Calculated properties

reaction AlH3(N(CH3)3)* → AlH2(N(CH3)3)* + H* on Al-terminated γ-TiAl(110) precovered with 8.8 Cl per nm², 1.37 nm² cell; harmonic transition-state theory on r2SCAN+rVV10//rev-vdW-DF2 (remark: the same calculation in rev-vdW-DF2 missed its lab check on clean surfaces' barriers; the layer has a lower arrangement that the search missed; the surface itself rearranges; counts from the reactant's rearranged layer; the search may have missed a lower arrangement of the layer; may include a further rebuilding of the surface; the layer is metastable; no saddle, as the path falls straight to the products; the slab's lower magnetic state isn't used; may be too fast, as any rise to the separated fragments isn't counted); log10(s_r) at 300 °C, with s_r the reactive sticking coefficient without blocking by the layer: 0.0
Si nitride Si-N bond cleavage by HF₂⁻ (SiF₃-NHSiH₃ cluster, aqueous phase), 1 further explicit water, etchant at 1 mol/L, an alternative to the lowest path found, associative path; r2SCAN-D4/SMD//B3LYP-D4 (remark: this method missed its lab check; rough, as a constrained structure stands in for a saddle; the vibrations don't confirm a saddle; with so few waters the barrier may be far off; ωB97M-V's Si-N barriers are far below those from measured etch rates); ΔG‡(25 °C, largest rise from reactants or any earlier minimum): 35.6 kJ/mol
monoclinic ZrO₂ (P2₁/c), complex of a titanium-for-zirconium substitution and an yttrium-for-zirconium substitution, charge 0, spin 1/2, about C1 symmetry, nucleus: Ti with 6 O at 1.85 to 2.14 Å, part of the defect, 2.85 Å from the atom with the most spin; DD-PBE0 on HSE06 geometries (remark: a lower, rearranged state exists); net spin within the atom's Voronoi cell: -0.019 electrons
O vacancy with added N near the amorphous La₂O₃/amorphous SiO₂ interface, 1.8 Å into the amorphous La2O3 from interface 1; TASK (remark: one site in one model; a metastable level in HSE06; includes a wider rearrangement of the stack; the same calculation in HSE06 missed its lab check); E(+2/+1) − E_V, with E_V of amorphous La₂O₃: 1.18 eV; E(+1/0) − E_V, with E_V of amorphous La₂O₃: 2.32 eV
α-cristobalite SiO2(101) with 4.9 single silanols per nm², band of the C-H stretch of CH bonded to two C and Hf (4 modes per cell) at the reacting site after the step O-H* + Hf(MeCp)2Me(OMe) → O-Hf(MeCp)Me(OMe)* + MeCpH, 1.6 nm² cell; PBEsol (remark: such values missed their lab check in r2SCAN+rVV10; the product may have lower forms); intensity-weighted band center in the harmonic approximation: 3131 cm-1
monoclinic (P21/c) HfO2 with Be on 3.12% of the cation sites and compensating vacancies on 1.56% of the O sites, clamped to the polar phase's (111) plane at +2% biaxial strain, in its own lowest orientation, one quasi-random Hf31BeO63 cell; HSE06 on r2SCAN+rVV10 geometries (remark: not checked against measurements); energy of the highest filled state with respect to the polar Pca2_1 film's, with the anions as the alignment reference: -0.10 eV; anion-aligned conduction band edge, with the polar Pca21 film's conduction band edge as zero: -0.49 eV
Al(CH3CH(CH2)CH3)3 adsorbed on Al-terminated RuAl(100) precovered with 2.5 (Cp) per nm², 1.61 nm² cell; optB88-vdW//rev-vdW-DF2 (remark: the same calculation in rev-vdW-DF2 missed its lab check on clean surfaces); adsorption energy (negative values indicate binding): -1.23 eV
reaction [Sc(SO₄)(H₂O)₅]⁺ + H₂O = [Sc(SO₄)(OH)(H₂O)₅] + H⁺ in water, ligand, in any protonation state: sulfate; r2SCAN-D4/SMD//B3LYP-D4 with 12 explicit outer waters (remark: the same calculation in ωB97M-V/SMD missed its lab check; the method's mean absolute error on like measurements is 2.6 log units); acid dissociation constant (pKa) at 25 °C: 5.4
amorphous indium gallium zinc oxide with an atomic ratio of In:Ga:Zn = 5:1:6, O atom (neighbours Zn at 2.00 Å (which has 5 O), In at 2.11 Å (6 O), In at 2.15 Å (5 O), In at 2.28 Å (6 O)), defect-free, quenched sample 5, 1 eV broadening, energy scale calibrated to ZnO's measured peak; r2SCAN with a full core hole (remark: not checked against measurements; a learned potential made the glass); absolute height of the 1st of 2 peaks in the oxygen K-edge absorption spectrum: 1.15 Mb; O K-edge absorption cross section at the 2nd of 2 peaks: 0.75 Mb
a bilayer of HfSSe (Se-Hf-S from the bottom) on ZrS2 in AbC CaB stacking, sites lettered from the bottom, anions in capitals, strained to a common lattice; rev-vdW-DF2 (remark: not checked against measurements); electrostatic potential difference (vacuum above minus vacuum below): 92.9 mV
wurtzite BeO, argon interstitial defect; HSE06 (remark: the guest may have taken a host atom's site); nearest-neighbor Ar-Be distance (charge state +2): 2.16 Å
monoclinic HfO2(010) between Pt(111) electrodes, Pt atom (bonded to 1 N at 2.04 Å and 7 Pt at 2.66 to 2.96 Å; bonded to the added N; in the electrode's outer plane) at interstitial N (1.2 Å outside the electrode's outer plane) in a stack; PBEsol ΔSCF on r2SCAN geometries (remark: atoms' shifts narrowly missed their lab check; one small model of the interface); ΔE_B(Pt 4f) relative to the same atom in the defect-free system: 0.56 eV; initial-state term of ΔE_B(Pt 4f) relative to the same atom in the defect-free model: 0.67 eV; final-state component of the Pt 4f CLS vs. the same atom in the defect-free cell: -0.11 eV